PBEsol ΔSCF on HSE06 geometries predicts that an N atom (bonded to 3 Si at 1.71 to 1.78 Å; 4.8 Å from the defect's centre; 5.3 Å into the amorphous Si3N4 from the interface at the N face (000-1) of GaN) at an N vacancy (charge 0; spin moment 1 μB; 5.1 Å into the amorphous Si3N4 from the interface at the Ga face (0001) of GaN) in a stack of GaN with Si₃N₄ films on its polar faces (remark: atoms' shifts narrowly missed their lab check; one small model of the interface; includes a wider rearrangement of the stack; atoms move off their sites; a lower structure may be missing) has an initial-state term of ΔEB(N 1s) relative to the same atom in the defect-free model of -0.26 eV and a ΔEB^final(N 1s), screening term only, vs. the same atom without the defect of 0.01 eV.
r2SCAN ΔSCF on r2SCAN+rVV10 geometries gives an N atom (bonded to 2 C and Hf, and to Ti of the surface; N-C 1.46 to 1.47 Å, N-Hf 2.29 Å, N-surface Ti 2.28 Å; one of 2 alike) of intact adsorbed HfCp(NMe2)3 on bare, unpassivated (100) TiN (surface coverage 0.86 nm⁻²) (remark: not checked against measurements) an initial-state part of the N 1s shift (relative to N bonded to 2 C and Hf in gaseous HfCp(NMe2)3, a mean over 3 such atoms, after adding the adsorbate-free surface's work function) of 0.90 eV.